First-principles data

Formula & Symmetry & Theory & Result \\
\hline
F6 Hf1 Na1 Tl1 & P$\bar{3}$1c, no. 163 & r2SCAN+SOC & spin-splitting energy ΔE (VB) 0.00 meV; valence-band spin-splitting strength α$_v$ 0.00 eV Å; spin splitting of the conduction band 0.00 meV; SOC-induced spin-splitting parameter α (conduction band) 0.00 eV Å \\
forsterite (Mg$_2$SiO$_4$) & Pnma, no. 62 & DFT-r2SCAN & m*$_{DOS}$ (electrons) 0.43 m0; conduction-band effective DOS at 300 K 7e+18 cm⁻³; E$_{CB2}$ − E$_{CB1}$ 1.52 eV; hole eff. mass 2.5 m0; density-of-states mass m$_d$* for holes 2.6 m0; effective valence band density of states (300 K) 1.1e+20 cm⁻³ \\
SnSbF5 & Pbcm & r2SCAN+rVV10 & avg. Bader vol. (Sn) 20.6 Å3; avg. Bader vol. (Sb) 18.9 Å3; avg. Bader vol. (F) 14.3 Å3 \\
Cu3 Fe1 Pd4 & P4/mmm, no. 123 & DFT-r2SCAN & atomic volume 13.4 Å³/atom \\